We ran transition-state theory on HSE06-D3(BJ)//r2SCAN+rVV10 on bis(ethylcyclopentadienyl)ruthenium adsorbed on a full inhibitor layer of trimethoxy(propyl)silane (bound by Si(nPr)(OMe)3 + H* → SiC5H13O2* + CH4O; 2.3 per nm²) on monoclinic ZrO$_{2}$($\bar{1}$11), hydroxylated (4.5 bridging OH per nm²) (in-plane cell area 1.33 nm², pressure of the gas 10 Pa) (remark: not checked against measurements; with estimated vibrations) and found that its log10 θ$_{eq}$ of the intact molecule at 250 °C, neglecting reactions is -7.7.